First-principles data

Q: What does HSE06 with spin-orbit coupling give for ZnSnSb2 (R3m)?
A: The bandgap calculated using HSE06 with SOC is 0.00 eV.

Q: What does HSE06 with spin-orbit coupling give for Tl2PoTe3 (R-3m)?
A: The bandgap calculated using HSE06 with SOC is 0.07 eV and the E_inv (HSE06, negative for inverted bands) is -0.35 eV.